Calculated properties

dissociative attachment of a free electron to an isolated VBr molecule producing V and Br⁻ was studied in r²SCAN-D4//ωB97X-D3(BJ) (remark: not checked against measurements; a ground state's spin is unsure), where its thermochemical threshold E_th(0 K) equals 1.02 eV. Within r²SCAN with semicore states, a Ga atom (bonded to 4 O at 1.82 to 1.91 Å) in Ga-Zn-O in the amorphous phase (Ga:Zn at. ratio 1:5) (quenched structure 2, no defects) (remark: such values missed their lab check; a learned potential made the glass) is found to have a quadrupole interaction constant C_Q of the ⁷¹Ga nucleus of 15.2 MHz. the gas-phase reaction TiCp(NMe2)3 + NH3 → Ti(NH2)(NMe2)3 + CpH was studied in CCSD(T)//PBE0-D3(BJ) (remark: not checked against measurements), where its reaction enthalpy ΔH_r at T = 298 K equals 75.4 kJ/mol. gas-phase negative ion formation via e⁻ + CHClBr → CHCl + Br⁻ was studied in ωB97M-V//ωB97X-D3(BJ) (remark: not checked against measurements; a ground state's spin is unsure), where its thermochemical threshold E_th(0 K) equals -0.37 eV. zinc blende Ga0.75Sc0.25N with Lu on 4.17% of the cation sites (stress-free, one quasi-random Ga34Sc12Lu2N48 cell) was studied in DFT-PBEsol (remark: not checked against measurements), where its unit-cell dimension a equals 4.610 Å. Within scalar-relativistic r²SCAN, the Cu–Mo pair (neutral atoms, isolated) (lowest state found, φ defined by V(r) = (Z_1Z_2e²/4πε_0r)φ(r)) (remark: not checked against measurements) is found to have a screening function at an interatomic distance of 0.7 Å of 0.0223, a screening function at an interatomic distance of 0.8 Å of 0.0146, a screening function at an interatomic distance of 0.9 Å of 0.00985, a screening function at an interatomic distance of 1 Å of 0.00675, a screening function at an interatomic distance of 1.1 Å of 0.00464 and a screening function at an interatomic distance of 1.2 Å of 0.00318. gaseous HfHCl2⁻ (singlet, anion of: dichlorohydridohafnium) was studied in ωB97M-V//ωB97X-D3(BJ), where its ΔE(singlet → triplet) excluding zero-point energy equals 0.25 eV. the Σ9 (221)[1-10] symmetric tilt grain boundary in rock-salt ZrN was studied in DFT-PBEsol (remark: not checked against measurements), where its grain boundary formation energy equals 2.426 J/m^2.